gaseous Sb(vinyl)Cl2, name: dichloro(vinyl)antimony by binary-encounter-Bethe (BEB) theory on G0W0 levels//ωB97X-D3(BJ) (remark: not checked against measurements) => Maxwellian electron-impact ionization rate coefficient at T$_e$ = 2 eV 4.3e-16 m³/s, Maxwellian electron-impact ionization rate coefficient at T$_e$ = 3 eV 3.7e-15 m³/s, Maxwellian electron-impact ionization rate coefficient at T$_e$ = 5 eV 2.5e-14 m³/s, Maxwellian electron-impact ionization rate coefficient at T$_e$ = 10 eV 1.2e-13 m³/s
gaseous Ni(CO)2(thf), name: dicarbonyl(tetrahydrofuran)nickel by binary-encounter-Bethe (BEB) theory on G0W0 levels//ωB97X-D3(BJ) (remark: not checked against measurements) => Maxwellian electron-impact ionization rate coefficient at T$_e$ = 2 eV 1.1e-15 m³/s, Maxwellian electron-impact ionization rate coefficient at T$_e$ = 3 eV 5.8e-15 m³/s, Maxwellian electron-impact ionization rate coefficient at T$_e$ = 5 eV 3.1e-14 m³/s, Maxwellian electron-impact ionization rate coefficient at T$_e$ = 10 eV 1.5e-13 m³/s
gaseous Co(CO)2, name: dicarbonylcobalt by binary-encounter-Bethe (BEB) theory on G0W0 levels//ωB97X-D3(BJ) (remark: not checked against measurements) => Maxwellian electron-impact ionization rate coefficient at T$_e$ = 2 eV 6.5e-16 m³/s, Maxwellian electron-impact ionization rate coefficient at T$_e$ = 3 eV 3.4e-15 m³/s, Maxwellian electron-impact ionization rate coefficient at T$_e$ = 5 eV 1.6e-14 m³/s, Maxwellian electron-impact ionization rate coefficient at T$_e$ = 10 eV 7.1e-14 m³/s
gaseous InCl(NH3), name: amminechloroindium by binary-encounter-Bethe (BEB) theory on G0W0 levels//ωB97X-D3(BJ) (remark: not checked against measurements) => Maxwellian electron-impact ionization rate coefficient at T$_e$ = 2 eV 6.2e-16 m³/s, Maxwellian electron-impact ionization rate coefficient at T$_e$ = 3 eV 4.1e-15 m³/s, Maxwellian electron-impact ionization rate coefficient at T$_e$ = 5 eV 2.2e-14 m³/s, Maxwellian electron-impact ionization rate coefficient at T$_e$ = 10 eV 9.7e-14 m³/s
gaseous InCl2(Me-amd), name: dichloro(N,N'-dimethylacetamidinato)indium by binary-encounter-Bethe (BEB) theory on G0W0 levels//ωB97X-D3(BJ) (remark: not checked against measurements) => Maxwellian electron-impact ionization rate coefficient at T$_e$ = 2 eV 6.4e-16 m³/s, Maxwellian electron-impact ionization rate coefficient at T$_e$ = 3 eV 5.3e-15 m³/s, Maxwellian electron-impact ionization rate coefficient at T$_e$ = 5 eV 3.4e-14 m³/s, Maxwellian electron-impact ionization rate coefficient at T$_e$ = 10 eV 1.8e-13 m³/s
gaseous Sc(vinyl)3, name: trivinylscandium by binary-encounter-Bethe (BEB) theory on G0W0 levels//ωB97X-D3(BJ) (remark: not checked against measurements) => Maxwellian electron-impact ionization rate coefficient at T$_e$ = 2 eV 8.3e-16 m³/s, Maxwellian electron-impact ionization rate coefficient at T$_e$ = 3 eV 5.9e-15 m³/s, Maxwellian electron-impact ionization rate coefficient at T$_e$ = 5 eV 3.3e-14 m³/s, Maxwellian electron-impact ionization rate coefficient at T$_e$ = 10 eV 1.6e-13 m³/s
gaseous WO(NMe2)2, name: bis(dimethylamido)oxotungsten by binary-encounter-Bethe (BEB) theory on G0W0 levels//ωB97X-D3(BJ) (remark: not checked against measurements) => Maxwellian electron-impact ionization rate coefficient at T$_e$ = 2 eV 1.9e-15 m³/s, Maxwellian electron-impact ionization rate coefficient at T$_e$ = 3 eV 9.5e-15 m³/s, Maxwellian electron-impact ionization rate coefficient at T$_e$ = 5 eV 4.4e-14 m³/s, Maxwellian electron-impact ionization rate coefficient at T$_e$ = 10 eV 1.9e-13 m³/s
gaseous NbCl5(NCMe), name: (acetonitrile)pentachloroniobium by binary-encounter-Bethe (BEB) theory on Hartree-Fock orbitals with an ωB97M-V threshold (remark: not checked against measurements) => Maxwellian electron-impact ionization rate coefficient at T$_e$ = 2 eV 3.9e-16 m³/s, Maxwellian electron-impact ionization rate coefficient at T$_e$ = 3 eV 3.9e-15 m³/s, Maxwellian electron-impact ionization rate coefficient at T$_e$ = 5 eV 2.9e-14 m³/s, Maxwellian electron-impact ionization rate coefficient at T$_e$ = 10 eV 1.6e-13 m³/s
gaseous BN, name: boron mononitride by binary-encounter-Bethe (BEB) theory on G0W0 levels//ωB97X-D3(BJ) (remark: not checked against measurements) => Maxwellian electron-impact ionization rate coefficient at T$_e$ = 2 eV 5.6e-17 m³/s, Maxwellian electron-impact ionization rate coefficient at T$_e$ = 3 eV 5.9e-16 m³/s, Maxwellian electron-impact ionization rate coefficient at T$_e$ = 5 eV 4.5e-15 m³/s, Maxwellian electron-impact ionization rate coefficient at T$_e$ = 10 eV 2.5e-14 m³/s
gaseous Zn(OH)(hfac), name: (hexafluoroacetylacetonato)(hydroxo)zinc by binary-encounter-Bethe (BEB) theory on G0W0 levels//ωB97X-D3(BJ) (remark: not checked against measurements) => Maxwellian electron-impact ionization rate coefficient at T$_e$ = 2 eV 1.8e-16 m³/s, Maxwellian electron-impact ionization rate coefficient at T$_e$ = 3 eV 1.8e-15 m³/s, Maxwellian electron-impact ionization rate coefficient at T$_e$ = 5 eV 1.5e-14 m³/s, Maxwellian electron-impact ionization rate coefficient at T$_e$ = 10 eV 1e-13 m³/s
gaseous SbHF2, name: difluorohydridoantimony by binary-encounter-Bethe (BEB) theory on G0W0 levels//ωB97X-D3(BJ) (remark: not checked against measurements) => Maxwellian electron-impact ionization rate coefficient at T$_e$ = 2 eV 8.1e-17 m³/s, Maxwellian electron-impact ionization rate coefficient at T$_e$ = 3 eV 8.1e-16 m³/s, Maxwellian electron-impact ionization rate coefficient at T$_e$ = 5 eV 6.3e-15 m³/s, Maxwellian electron-impact ionization rate coefficient at T$_e$ = 10 eV 3.8e-14 m³/s
gaseous RhCp(SMe2), name: (cyclopentadienyl)(dimethyl sulfide)rhodium by binary-encounter-Bethe (BEB) theory on G0W0 levels//ωB97X-D3(BJ) (remark: not checked against measurements; a ground state's spin is unsure) => Maxwellian electron-impact ionization rate coefficient at T$_e$ = 2 eV 3.1e-15 m³/s, Maxwellian electron-impact ionization rate coefficient at T$_e$ = 3 eV 1.5e-14 m³/s, Maxwellian electron-impact ionization rate coefficient at T$_e$ = 5 eV 6.6e-14 m³/s, Maxwellian electron-impact ionization rate coefficient at T$_e$ = 10 eV 2.7e-13 m³/s
gaseous SiH3(iPr), name: isopropylsilane by binary-encounter-Bethe (BEB) theory on G0W0 levels//ωB97X-D3(BJ) (remark: not checked against measurements) => Maxwellian electron-impact ionization rate coefficient at T$_e$ = 2 eV 2.2e-16 m³/s, Maxwellian electron-impact ionization rate coefficient at T$_e$ = 3 eV 2.2e-15 m³/s, Maxwellian electron-impact ionization rate coefficient at T$_e$ = 5 eV 1.7e-14 m³/s, Maxwellian electron-impact ionization rate coefficient at T$_e$ = 10 eV 9.3e-14 m³/s
gaseous MoFCl4, name: tetrachlorofluoromolybdenum by binary-encounter-Bethe (BEB) theory on Hartree-Fock orbitals with an ωB97M-V threshold (remark: not checked against measurements; its ionization threshold is unsure) => Maxwellian electron-impact ionization rate coefficient at T$_e$ = 2 eV 2e-16 m³/s, Maxwellian electron-impact ionization rate coefficient at T$_e$ = 3 eV 2.1e-15 m³/s
gaseous WO2Cl2, name: dichlorodioxotungsten by binary-encounter-Bethe (BEB) theory on Hartree-Fock orbitals with an ωB97M-V threshold (remark: not checked against measurements) => Maxwellian electron-impact ionization rate coefficient at T$_e$ = 2 eV 8e-17 m³/s, Maxwellian electron-impact ionization rate coefficient at T$_e$ = 3 eV 1e-15 m³/s, Maxwellian electron-impact ionization rate coefficient at T$_e$ = 5 eV 9.5e-15 m³/s
gaseous YCl3(OMe2), name: trichloro(dimethyl ether)yttrium by binary-encounter-Bethe (BEB) theory on G0W0 levels//ωB97X-D3(BJ) (remark: not checked against measurements) => Maxwellian electron-impact ionization rate coefficient at T$_e$ = 2 eV 4.8e-16 m³/s, Maxwellian electron-impact ionization rate coefficient at T$_e$ = 3 eV 4.4e-15 m³/s, Maxwellian electron-impact ionization rate coefficient at T$_e$ = 5 eV 3e-14 m³/s, Maxwellian electron-impact ionization rate coefficient at T$_e$ = 10 eV 1.6e-13 m³/s
gaseous V(NH2)2, name: diamidovanadium by binary-encounter-Bethe (BEB) theory on G0W0 levels//ωB97X-D3(BJ) (remark: not checked against measurements) => Maxwellian electron-impact ionization rate coefficient at T$_e$ = 2 eV 7.2e-16 m³/s, Maxwellian electron-impact ionization rate coefficient at T$_e$ = 3 eV 4.2e-15 m³/s, Maxwellian electron-impact ionization rate coefficient at T$_e$ = 5 eV 2.1e-14 m³/s, Maxwellian electron-impact ionization rate coefficient at T$_e$ = 10 eV 8.7e-14 m³/s
gaseous IrO2Cl, name: chlorodioxoiridium by binary-encounter-Bethe (BEB) theory on G0W0 levels//ωB97X-D3(BJ) (remark: not checked against measurements) => Maxwellian electron-impact ionization rate coefficient at T$_e$ = 2 eV 1.6e-16 m³/s, Maxwellian electron-impact ionization rate coefficient at T$_e$ = 3 eV 1.6e-15 m³/s, Maxwellian electron-impact ionization rate coefficient at T$_e$ = 5 eV 1.2e-14 m³/s, Maxwellian electron-impact ionization rate coefficient at T$_e$ = 10 eV 6.9e-14 m³/s
gaseous Hf(NHMe)(NMe2)3, name: tris(dimethylamido)(methylamido)hafnium by binary-encounter-Bethe (BEB) theory on G0W0 levels//ωB97X-D3(BJ) (remark: not checked against measurements) => Maxwellian electron-impact ionization rate coefficient at T$_e$ = 2 eV 1.7e-15 m³/s, Maxwellian electron-impact ionization rate coefficient at T$_e$ = 3 eV 1.1e-14 m³/s, Maxwellian electron-impact ionization rate coefficient at T$_e$ = 5 eV 5.9e-14 m³/s, Maxwellian electron-impact ionization rate coefficient at T$_e$ = 10 eV 2.8e-13 m³/s
gaseous Ga(Me-amd), name: (N,N'-dimethylacetamidinato)gallium by binary-encounter-Bethe (BEB) theory on G0W0 levels//ωB97X-D3(BJ) (remark: not checked against measurements) => Maxwellian electron-impact ionization rate coefficient at T$_e$ = 2 eV 1.1e-15 m³/s, Maxwellian electron-impact ionization rate coefficient at T$_e$ = 3 eV 6.4e-15 m³/s, Maxwellian electron-impact ionization rate coefficient at T$_e$ = 5 eV 3.2e-14 m³/s, Maxwellian electron-impact ionization rate coefficient at T$_e$ = 10 eV 1.5e-13 m³/s